Crystal	Space group	Case	Theory	Remark	Result
ZrBe2	No. 191	crystal structure from r2SCAN	r²SCAN + Boltzmann transport with a constant mean free path	this method missed its lab check; the lattice has imaginary phonons at 295 K in one or more functionals	Hall carrier density at 295 K from the absolute value of the average Hall coefficient 4.33 ×10²² cm⁻³; Hall mobility per nm of mean free path at 295 K 1.48 cm² V⁻¹ s⁻¹
triclinic IrTe2	P-1	r2SCAN structure, axes a < b < c	r²SCAN with spin–orbit coupling + Boltzmann transport with a constant mean free path	the same calculation in r2SCAN missed its lab check; without dispersion, so weakly bound layers or chains may lie too far apart; the mean Hall coefficient's sign depends on the scattering that is assumed; so anisotropic that a polycrystal's value can lie far from the mean	Hall carrier density at 295 K from the absolute value of the average Hall coefficient 1.45 ×10²² cm⁻³; Hall mobility per nm of mean free path at 295 K 1.37 cm² V⁻¹ s⁻¹
epsilon-NiIn	-	crystal structure from r2SCAN	HSE06 + Boltzmann transport with a constant mean free path	the same calculation in r2SCAN missed its lab check; so anisotropic that a polycrystal's value can lie far from the mean	Hall carrier density at 295 K from the absolute value of the average Hall coefficient 1.47 ×10²² cm⁻³; Hall mobility per nm of mean free path at 295 K 3.14 cm² V⁻¹ s⁻¹
LaRuSi	No. 129	crystal structure from r2SCAN	HSE06 + Boltzmann transport with a constant mean free path	the same calculation in r2SCAN missed its lab check	Hall carrier density at 295 K from the absolute value of the average Hall coefficient 3.43 ×10²² cm⁻³; Hall mobility per nm of mean free path at 295 K 1.15 cm² V⁻¹ s⁻¹
PdTe2	P-3m1	r2SCAN structure	r²SCAN + Boltzmann transport with a constant mean free path	this method missed its lab check; without dispersion, so weakly bound layers or chains may lie too far apart	Hall carrier density at 295 K from the absolute value of the average Hall coefficient 1.38 ×10²² cm⁻³; Hall mobility per nm of mean free path at 295 K 3.22 cm² V⁻¹ s⁻¹
Hf3Ni4Ge4	Immm	r2SCAN structure, axes a < b < c	LAK + Boltzmann transport with a constant mean free path	the same calculation in r2SCAN missed its lab check; so anisotropic that a polycrystal's value can lie far from the mean	Hall carrier density at 295 K from the absolute value of the average Hall coefficient 0.677 ×10²² cm⁻³; Hall mobility per nm of mean free path at 295 K 2.37 cm² V⁻¹ s⁻¹
BaPtSi	No. 198	crystal structure from r2SCAN	r²SCAN + Boltzmann transport with a constant mean free path	this method missed its lab check	Hall carrier density at 295 K from the absolute value of the average Hall coefficient 0.463 ×10²² cm⁻³; Hall mobility per nm of mean free path at 295 K 3.15 cm² V⁻¹ s⁻¹
LiIr3	No. 44	geometry optimized at the r²SCAN level, axis convention a < c < b	r²SCAN + Boltzmann transport with a constant mean free path	this method missed its lab check	Hall carrier density at 295 K from the absolute value of the average Hall coefficient 4.39 ×10²² cm⁻³; Hall mobility per nm of mean free path at 295 K 1.84 cm² V⁻¹ s⁻¹
PbTaSe2	No. 187	crystal structure from r2SCAN	PBEsol + Boltzmann transport with a constant mean free path	the same calculation in r2SCAN missed its lab check; the lattice has imaginary phonons at 295 K in one or more functionals; so anisotropic that a polycrystal's value can lie far from the mean	Hall carrier density at 295 K from the absolute value of the average Hall coefficient 1.37 ×10²² cm⁻³; Hall mobility per nm of mean free path at 295 K 2.33 cm² V⁻¹ s⁻¹
Cu3Au-type Pd3Sn	-	crystal structure from r2SCAN	HSE06 + Boltzmann transport with a constant mean free path	the same calculation in r2SCAN missed its lab check	Hall carrier density at 295 K from the absolute value of the average Hall coefficient 0.198 ×10²² cm⁻³; Hall mobility per nm of mean free path at 295 K 8.64 cm² V⁻¹ s⁻¹
K	No. 63	relaxed using the r2SCAN functional, a the shortest axis and c the longest	LAK + Boltzmann transport with a constant mean free path	the same calculation in r2SCAN missed its lab check; in the main functional it relaxed into a higher symmetry	Hall carrier density at 295 K from the absolute value of the average Hall coefficient 1.29 ×10²² cm⁻³; Hall mobility per nm of mean free path at 295 K 2.11 cm² V⁻¹ s⁻¹
Sr2Pt2Cd	No. 71	relaxed using the r2SCAN functional, a the shortest axis and c the longest	r²SCAN + Boltzmann transport with a constant mean free path	this method missed its lab check	Hall carrier density at 295 K from the absolute value of the average Hall coefficient 6.96 ×10²² cm⁻³; Hall mobility per nm of mean free path at 295 K 0.554 cm² V⁻¹ s⁻¹
TaRuTe4	No. 31	relaxed using the r2SCAN functional, a the shortest axis and c the longest	HSE06 + Boltzmann transport with a constant mean free path	the same calculation in r2SCAN missed its lab check; without dispersion, so weakly bound layers or chains may lie too far apart; so anisotropic that a polycrystal's value can lie far from the mean	Hall carrier density at 295 K from the absolute value of the average Hall coefficient 0.274 ×10²² cm⁻³
Ni2CuSb	Fm-3m	r2SCAN structure	HSE06 + Boltzmann transport with a constant mean free path	the same calculation in r2SCAN missed its lab check; the lattice has imaginary phonons at 295 K in one or more functionals	Hall carrier density at 295 K from the absolute value of the average Hall coefficient 10.7 ×10²² cm⁻³; Hall mobility per nm of mean free path at 295 K 0.760 cm² V⁻¹ s⁻¹
Zr2Al4C5	No. 166	crystal structure from r2SCAN	LAK + Boltzmann transport with a constant mean free path	the same calculation in r2SCAN missed its lab check; so anisotropic that a polycrystal's value can lie far from the mean	Hall carrier density at 295 K from the absolute value of the average Hall coefficient 0.687 ×10²² cm⁻³; Hall mobility per nm of mean free path at 295 K 2.08 cm² V⁻¹ s⁻¹
Y2Ni2Ga	Immm	r2SCAN structure, axes a < b < c	PBEsol + Boltzmann transport with a constant mean free path	the same calculation in r2SCAN missed its lab check; so anisotropic that a polycrystal's value can lie far from the mean	Hall carrier density at 295 K from the absolute value of the average Hall coefficient 2.30 ×10²² cm⁻³; Hall mobility per nm of mean free path at 295 K 1.90 cm² V⁻¹ s⁻¹
Pt5CdP	No. 123	crystal structure from r2SCAN	LAK + Boltzmann transport with a constant mean free path	the same calculation in r2SCAN missed its lab check	Hall carrier density at 295 K from the absolute value of the average Hall coefficient 1.55 ×10²² cm⁻³; Hall mobility per nm of mean free path at 295 K 2.55 cm² V⁻¹ s⁻¹
WP2	Cmc21	r2SCAN structure, axes a < c < b	HSE06 + Boltzmann transport with a constant mean free path	the same calculation in r2SCAN missed its lab check; so anisotropic that a polycrystal's value can lie far from the mean	Hall carrier density at 295 K from the absolute value of the average Hall coefficient 0.649 ×10²² cm⁻³; Hall mobility per nm of mean free path at 295 K 1.89 cm² V⁻¹ s⁻¹
W2N	No. 141	crystal structure from r2SCAN	r²SCAN with spin–orbit coupling + Boltzmann transport with a constant mean free path	the same calculation in r2SCAN missed its lab check; the lattice has imaginary phonons at 295 K in one or more functionals	Hall carrier density at 295 K from the absolute value of the average Hall coefficient 2.94 ×10²² cm⁻³; Hall mobility per nm of mean free path at 295 K 2.32 cm² V⁻¹ s⁻¹
Pd3Tl2Se2	No. 166	crystal structure from r2SCAN	r²SCAN with spin–orbit coupling + Boltzmann transport with a constant mean free path	the same calculation in r2SCAN missed its lab check	Hall carrier density at 295 K from the absolute value of the average Hall coefficient 4.37 ×10²² cm⁻³; Hall mobility per nm of mean free path at 295 K 0.546 cm² V⁻¹ s⁻¹
Bi4I	No. 12	relaxed using the r2SCAN functional, b the shortest axis and a the longest	r²SCAN with spin–orbit coupling + Boltzmann transport with a constant mean free path	the same calculation in r2SCAN missed its lab check; without dispersion, so weakly bound layers or chains may lie too far apart; the mean Hall coefficient's sign depends on the scattering that is assumed; so anisotropic that a polycrystal's value can lie far from the mean	Hall carrier density at 295 K from the absolute value of the average Hall coefficient 0.275 ×10²² cm⁻³; Hall mobility per nm of mean free path at 295 K 3.88 cm² V⁻¹ s⁻¹
LaOs2	No. 194	crystal structure from r2SCAN	r²SCAN with spin–orbit coupling + Boltzmann transport with a constant mean free path	the same calculation in r2SCAN missed its lab check	Hall carrier density at 295 K from the absolute value of the average Hall coefficient 2.49 ×10²² cm⁻³; Hall mobility per nm of mean free path at 295 K 1.72 cm² V⁻¹ s⁻¹
LuCu2	No. 74	relaxed using the r2SCAN functional, a the shortest axis and c the longest	r²SCAN + Boltzmann transport with a constant mean free path	this method missed its lab check; the bands' parts of the mean Hall coefficient nearly cancel, so unequal scattering could change even its sign	Hall carrier density at 295 K from the absolute value of the average Hall coefficient 13.0 ×10²² cm⁻³; Hall mobility per nm of mean free path at 295 K 0.411 cm² V⁻¹ s⁻¹
ZrPtGa	No. 190	crystal structure from r2SCAN	LAK + Boltzmann transport with a constant mean free path	the same calculation in r2SCAN missed its lab check; so anisotropic that a polycrystal's value can lie far from the mean	Hall carrier density at 295 K from the absolute value of the average Hall coefficient 0.569 ×10²² cm⁻³; Hall mobility per nm of mean free path at 295 K 2.78 cm² V⁻¹ s⁻¹
LaIr3Ge2	No. 191	crystal structure from r2SCAN	r²SCAN + Boltzmann transport with a constant mean free path	this method missed its lab check; so anisotropic that a polycrystal's value can lie far from the mean	Hall carrier density at 295 K from the absolute value of the average Hall coefficient 2.78 ×10²² cm⁻³; Hall mobility per nm of mean free path at 295 K 1.33 cm² V⁻¹ s⁻¹
CaPtSb	No. 62	relaxed using the r2SCAN functional, b the shortest axis and c the longest	HSE06 + Boltzmann transport with a constant mean free path	the same calculation in r2SCAN missed its lab check; so anisotropic that a polycrystal's value can lie far from the mean	Hall carrier density at 295 K from the absolute value of the average Hall coefficient 2.57 ×10²² cm⁻³; Hall mobility per nm of mean free path at 295 K 1.28 cm² V⁻¹ s⁻¹
Tl-1212 TlSr2CaCu2O7	-	crystal structure from r2SCAN	r²SCAN with spin–orbit coupling + Boltzmann transport with a constant mean free path	the same calculation in r2SCAN missed its lab check; so anisotropic that a polycrystal's value can lie far from the mean	Hall carrier density at 295 K from the absolute value of the average Hall coefficient 0.770 ×10²² cm⁻³; Hall mobility per nm of mean free path at 295 K 2.13 cm² V⁻¹ s⁻¹
SrPtIn4	No. 63	geometry optimized at the r²SCAN level, axis convention a < c < b	HSE06 + Boltzmann transport with a constant mean free path	the same calculation in r2SCAN missed its lab check	Hall carrier density at 295 K from the absolute value of the average Hall coefficient 6.65 ×10²² cm⁻³; Hall mobility per nm of mean free path at 295 K 0.522 cm² V⁻¹ s⁻¹
ZrCu5	F-43m	r2SCAN structure	HSE06 + Boltzmann transport with a constant mean free path	the same calculation in r2SCAN missed its lab check; the mean Hall coefficient's sign depends on the scattering that is assumed	Hall carrier density at 295 K from the absolute value of the average Hall coefficient 4.31 ×10²² cm⁻³; Hall mobility per nm of mean free path at 295 K 1.32 cm² V⁻¹ s⁻¹
rock-salt YP	Fm-3m	r2SCAN structure	r²SCAN + Boltzmann transport with a constant mean free path	this method missed its lab check; the bands' parts of the mean Hall coefficient nearly cancel, so unequal scattering could change even its sign	Hall carrier density at 295 K from the absolute value of the average Hall coefficient 0.375 ×10²² cm⁻³; Hall mobility per nm of mean free path at 295 K 1.62 cm² V⁻¹ s⁻¹
InTaSe2	P-6m2	r2SCAN structure	r²SCAN + Boltzmann transport with a constant mean free path	this method missed its lab check; the lattice has imaginary phonons at 295 K in one or more functionals	Hall carrier density at 295 K from the absolute value of the average Hall coefficient 1.21 ×10²² cm⁻³; Hall mobility per nm of mean free path at 295 K 2.27 cm² V⁻¹ s⁻¹
eta2-CuAl	C2/m	r2SCAN structure, axes b < c < a	r²SCAN + Boltzmann transport with a constant mean free path	this method missed its lab check	Hall carrier density at 295 K from the absolute value of the average Hall coefficient 4.66 ×10²² cm⁻³; Hall mobility per nm of mean free path at 295 K 1.09 cm² V⁻¹ s⁻¹